Calculated properties

amorphous In-Zn-O with In:Zn = 5:1, O atom (bonded to 3 In at 2.13 to 2.15 Å), defect-free, quenched sample 7 by r2SCAN meta-GGA (remark: such values missed their lab check; a learned potential made the glass; the sign means little, as η is near 1) -> ¹⁷O quadrupolar coupling constant C_Q 2.64 MHz, quadrupolar asymmetry 0.97
IrO2 in P42/mnm, Pt on Ir's site, rich limits set by the pure elements or spontaneous vacancies, ignoring other compounds by optB86b-vdW on r²SCAN geometries (remark: not checked against measurements) -> Pt impurity formation energy in the Ir-rich limit, referenced to bulk Pt 1.11 eV, Pt impurity formation energy in the O-rich limit, referenced to bulk Pt -1.72 eV
pre-reaction complex of the gas-phase ligand exchange CuI + TiCl$_{4}$ → CuCl + TiCl$_{3}$I, singlet by r²SCAN-D4//ωB97X-D3(BJ) (remark: not checked against measurements) -> ΔH_298 with respect to the isolated reactants -111.7 kJ mol⁻¹
Pd solute at the Σ5(210)[001] STGB in fcc Rh, one solute atom per 0.81 nm² by r2SCAN meta-GGA (remark: not checked against measurements; the host has moments that may be an artifact) -> FS segregation energy with the solute in its most stable site on either fracture surface, substitutional site in bulk Rh as zero (negative = bound) -0.80 eV
Nb/Ir(100), single adatom at a close-packed step by transition-state theory on r²SCAN+rVV10 (remark: this method missed its lab check on barriers) -> interlayer mass-transport rate per path, hopping mechanism, downward, at 25 °C 5.5e-22 s⁻¹, interlayer mass-transport rate per path, hopping mechanism, downward, at 100 °C 3.2e-15 s⁻¹, interlayer mass-transport rate per path, hopping mechanism, downward, at 250 °C 1.7e-07 s⁻¹, interlayer mass-transport rate per path, hopping mechanism, downward, at 400 °C 0.0032 s⁻¹
[WO$_{3}$(C$_{9}$H$_{6}$NO)(OH)]2- in aqueous media, distorted octahedral, singlet, ligand bound by 1 phenolic O and 1 ring N; ligand, in any protonation state: 8-hydroxyquinolinate by ωB97M-V/SMD//B3LYP-D4 with no outer waters -> Wiberg bond order between W and the ligand's phenolic O 0.35, WBI between W and the donor N atom in the ligand ring 0.23, lowest tungsten–oxido Wiberg bond order 1.35, highest Wiberg bond index between tungsten and an oxo oxygen 1.41, WBI of the W–O(hydroxide) bond 0.49
amorphous In-Zn oxide (In:Zn = 1:3), O atom (bonded to 1 In and 3 Zn; 3.37 Å from the defect) at an O vacancy holding one H (charge +1; as H on metal; the missing O was bonded to 1 In and 3 Zn; nearest metals Zn at 1.8 Å, Zn at 2.0 Å, In at 2.4 Å, Zn at 2.5 Å and Zn at 3.0 Å) by r2SCAN meta-GGA (remark: such values missed their lab check; a learned potential made the glass) -> ¹⁷O quadrupolar coupling constant C_Q 1.71 MHz, quadrupolar asymmetry 0.84
3C-SiC, Al-C pair (Al$_\text{Si}$–C$_\text{Si}$), 3C polytype, charge 0, spin 1/2, about Cs symmetry, nucleus: C with 1 C at 1.69 Å and 3 Si at 1.92 to 1.93 Å, 2.6 Å from the atom with the most spin by PBEsol on HSE06 geometries -> ¹³C Fermi contact term a 17.7 MHz, dipolar ¹³C hyperfine coupling constant T (A∥ = a$_{iso}$ + 2T) 5.02 MHz, local spin population from Voronoi analysis 0.045 electrons
O in-diffusion at Si-terminated TaSi$_{2}$(10$\bar{1}$2), the most weakly bound atom of an adsorbed layer of 9.8 O atoms/nm² (10 per cell), with the others left on the surface, from its most stable site up to 2.15 Å deep to that 2.15 to 4.3 Å deep by rev-vdW-DF2 + harmonic transition-state theory (remark: not checked against measurements; the saddle leads to a state with a displaced host atom) -> log10 k (k in s⁻¹) at 200 °C -27.8, log10 k (k in s⁻¹) at 300 °C -20.7, log10 k (k in s⁻¹) at 400 °C -15.7
OH-terminated α-cristobalite SiO$_{2}$(101) with 4.9 single Si-OH groups per nm², band of the rock of CH3 bonded to N (mixed with the antisymmetric N-C stretch of CH3 bonded to N; the 3rd highest in wavenumber of 3 such; 6 modes per cell) at the reacting site after the step O-H* + HfCp(NMe2)3 → O-Hf(NMe2)3* + CpH, 1.6 nm² cell by r²SCAN+rVV10 (remark: the product may have lower forms) -> proportion of the band due to the named motion 76 %
W in Im-3m, randomly placed Mo atoms on W sites, 12.0 per 100 lattice sites by DFT (PBEsol) -> d$_{min}$(Mo–Mo) 2.72 Å, shortest Mo–W distance 2.71 Å, d$_{min}$(W–W) 2.71 Å
gaseous WSCl4, name: tetrachlorosulfidotungsten by binary-encounter-Bethe (BEB) theory on G0W0 levels//ωB97X-D3(BJ) (remark: not checked against measurements) -> 100 eV total electron ionisation (EI) cross-section 21.0 Å², 200 eV total electron ionisation (EI) cross-section 16.2 Å², 500 eV total electron ionisation (EI) cross-section 9.23 Å², 1000 eV total electron ionisation (EI) cross-section 5.53 Å²
monoclinic HfO$_{2}$ in P2$_{1}$/c, No. 14, Nb-F pair (Nb$_\text{Hf}$–F$_\text{i}$), charge -2, spin 1, about C1 symmetry by DD-PBE0 on HSE06 geometries -> N↑ − N↓ summed over all F atoms 0.01 electrons, N↑ − N↓ summed over all Hf atoms 0.10 electrons, N↑ − N↓ summed over all Nb atoms 1.47 electrons, N↑ − N↓ summed over all O atoms 0.42 electrons
Si(111), with one OH on each top Si atom, ordered monolayer of the silanetriol C10H7F17O3Si (O-H* + R-Si(OH)3 → O-Si(OH)2R* + H2O, R = 1H,1H,2H,2H-perfluorodecyl), 2.23 molecules per nm², 2 per cell by rev-vdW-DF2 (remark: this kind of calculation missed its lab check; such changes were mostly too negative; the silanes aren't cross-linked) -> change in work function after coating, taken as the vacuum-level step with band bending neglected 0.55 eV
zinc-blende GaSb in F$\bar{4}$3m, No. 216, H-H pair (H$_\text{i}$–H$_\text{i}$), charge 0, C1 but nearly Cs symmetry, local vibrational mode: the 2nd highest of 4, mainly a rattling of the whole H2 molecule by r2SCAN meta-GGA (remark: less sure, as it changed much with one k-point) -> kinetic energy distribution (KED) fraction for one of the two H atoms in the defect 0.55, modal KE fraction on the other defect H 0.44, vibration angle from a ⟨111⟩ direction for one of the two defect H atoms 16 °
ferroelectric LiNbO$_{3}$ in R3c, No. 161, K at an interstitial site, in the growth that favours it most, with chemical potentials relative to the elements of -1.65 eV for K by r²SCAN with HSE06 band edges (remark: a lower state may be missing; the guest may have taken a host atom's site; not checked against measurements) -> formation energy at the VBM for charge state +1 -1.28 eV, formation energy with the Fermi level at midgap 1.23 eV